First-principles data

Formula	Space group	System	Method	Result
V2Cr3	I4/mmm	Ta substituting for V, 1 in 10	rev-vdW-DF2	DOS within ~0.4 eV of EF 0.786 states/eV per atom
HfTaSe3Te	P3m1	As substituting for Te, 1 in 4	rev-vdW-DF2	DOS within ~0.4 eV of EF 0.360 states/eV per atom
tetragonal In7P8Y	P4/mmm	pair in the far arrangement	PBEsol	DOS within ~0.4 eV of EF 0.468 states/eV per atom
tetragonal CoGa4Ni3Y2	P-4m2	neutral Ga vacancy (V_Ga) (site 1 of 3), 30-atom simulation cell	HSE06	DOS within ~0.4 eV of EF 0.402 states/eV per atom
tetragonal SrZn11	I41/amd	Ga at the Zn position (Ga_Zn) (site 3 of 3), 1 of 22 replaced	r²SCAN	DOS within ~0.4 eV of EF 0.200 states/eV per atom
hexagonal P3Ti5	P63/mcm	neutral Ti vacancy (V_Ti) (8-fold site), 32-atom simulation cell	r2SCAN+D3(BJ)-ATM	DOS within ~0.4 eV of EF 0.789 states/eV per atom
monoclinic Al4C5Zr2	C2/m	In at the Al position (In_Al) (site 1 of 2), 1 of 12 replaced	SG4	DOS within ~0.4 eV of EF 0.171 states/eV per atom
Cu4Al3	R-3	neutral Al-on-Cu antisite (next to 6 Al and 8 Cu), 28-atom cell	PBEsol	DOS within ~0.4 eV of EF 0.259 states/eV per atom
monoclinic In5Te6	C2/m	neutral Te vacancy (V_Te) (site 1 of 2), 33-atom simulation cell	HSE06	DOS within ~0.4 eV of EF 0.300 states/eV per atom
trigonal Sb11Sn	P3m1	Ge at the Sn position (Ge_Sn), 1 of 4 replaced	r²SCAN	DOS within ~0.4 eV of EF 0.230 states/eV per atom
tetragonal Mg4NbRh5	P4/mmm	vanadium at the Nb position, 1 of 4 replaced	PBEsol	DOS within ~0.4 eV of EF 0.655 states/eV per atom; spin polarization ratio near the Fermi energy 6.95 %; net spin magnetisation per cell 0.807 μB; max. atomic spin moment ms 0.660 μB
ThSi2-type Si2Y	-	Cd at the Si position (Cd_Si), 1 of 20 replaced	vdW-DF3-opt1	DOS within ~0.4 eV of EF 0.420 states/eV per atom
β-AuTi3	Pm-3n	Sc at the Au position (Sc_Au), 1 of 8 replaced	PBEsol	DOS within ~0.4 eV of EF 1.196 states/eV per atom
monoclinic Ca2GaPd6	C2/m	Zn at the Pd position (Zn_Pd) (11-fold site), 1 of 24 replaced	r2SCAN+SOC	DOS within ~0.4 eV of EF 0.332 states/eV per atom
triclinic Co2Ge2Ni5RuSi6	P1	-	HISS	DOS within ~0.4 eV of EF 0.244 states/eV per atom
orthorhombic Ba5Cd2Zn4	Amm2	-	r²SCAN	DOS within ~0.4 eV of EF 0.821 states/eV per atom; mixing energy relative to Ba5Zn6 and Ba5Cd6 in the P-6m2 structure -4.446 meV per atom